Simulation summary

HfZn$_2$O$_4$ [Imma, orthorhombic] | HISS | computed band gap: 4.91 eV
L21 AlCu$_2$Ti, uniaxial strain ε = +1.5% along [110] | HSE06 | computed band gap: 0.00 eV
ordered Mg$_{0.5}$Zn$_{0.5}$S [Pmc2$_1$, orthorhombic] | M11-L | computed band gap: 2.67 eV
Hg4Se3Te [R3m], +2.4% biaxial strain in the (11-20) plane, other dimensions held | HSE06 | computed band gap: 0.00 eV
Sn$_4$CGe$_3$ [Amm2, orthorhombic] | r2SCAN | computed band gap: 0.00 eV
WCrCl$_2$F$_4$ [C2/m, monoclinic] | HSE06 (remark: doubtful) | computed band gap: 1.15 eV
Zn2AlBiO6 [R3], -3% biaxial strain in the (11-20) plane, other dimensions held | PBEsol | computed band gap: 0.95 eV
WH [P6$_3$/mmc, hexagonal], under biaxial strain of -4.5% in the (0001) plane | TASK | computed band gap: 0.00 eV
Rh3Ag2Sb [P-3m1] | r2SCAN | computed band gap: 0.00 eV
PtSn$_2$Te$_6$ [P-3m1, trigonal] | HSE06 | computed band gap: 0.00 eV
LiSe$_2$ [P2$_1$/c, monoclinic] | HSE06 | computed band gap: 0.96 eV
Bi$_3$AlIn$_2$ [Cm, monoclinic], using the In$_2$AlSb$_3$ cell parameters | HSE06 | computed band gap: 0.00 eV
Zr$_2$Y$_4$C$_5$N [Cm, monoclinic] | PBEsol | computed band gap: 0.00 eV
CdMnS2 [Pmm2] | HSE06 (remark: not the ground state) | computed band gap: 1.87 eV [expt.: Mn0.5Cd0.5S (alloy): optical gap 2.24 eV (powder, direct-gap plot, (αhν)^2, diffuse reflectance Tauc plot)]
InRh$_2$Fe [R-3m, rhombohedral], under biaxial strain of -1% in the (0001) plane | PBEsol (remark: not the ground state) | computed band gap: 0.00 eV
TiSiO$_4$ [Cmmm, orthorhombic] | mBJ | computed band gap: 2.18 eV
TiMo2Ga [P4/mmm] | r2SCAN-L | computed band gap: 0.00 eV
HgSbP [Cm, monoclinic] | HSE12s | computed band gap: 0.00 eV
AlY$_3$Sc$_2$N$_6$ [Cmmm, orthorhombic] | HSE06 | computed band gap: 1.18 eV
NaO$_3$ [P2$_1$, monoclinic] | AM05 | computed band gap: 0.00 eV
Hf2Si [I4/mcm] | HSE12s | computed band gap: 0.00 eV
KInCl3 [R3], +1% biaxial strain in the (0001) plane, other dimensions held | GW (G0W0 from HSE06) | computed band gap: 4.66 eV
La$_2$SrSe$_4$ [Fd-3m, cubic] | HSE06 | computed band gap: 3.13 eV
SiGe [P63mc] | HSE06 | computed band gap: 1.06 eV [expt.: Si0.5Ge0.5 (alloy, amorphous): optical gap 1.43 eV (film, hydrogenated a-Si,Ge:H, about 50 at.% Ge, magnetron sputtered, Tauc plot)]
PdKCsC$_2$ [P3m1, trigonal] | sX-LDA | computed band gap: 2.64 eV
BAl4As5 [I-4] | HSE06 | computed band gap: 1.89 eV
Sb3AlP3As [Amm2] | HSEsol | computed band gap: 0.00 eV
rock-salt ZnS [Fm-3m] | TPSS | computed band gap: 0.00 eV [expt.: ZnS (cubic, F-43m): band gap 3.8 eV (single crystal)]
In$_2$CuAsTe$_2$ [I-4m2, tetragonal] | BEEF-vdW | computed band gap: 0.00 eV
VTiGe [Pmmn, orthorhombic] | PBEsol | computed band gap: 0.00 eV
half-Heusler BiRhTi | HSE06 | computed band gap: 1.32 eV
NbZrN$_2$ [Pmma, orthorhombic] | PBEsol | computed band gap: 0.00 eV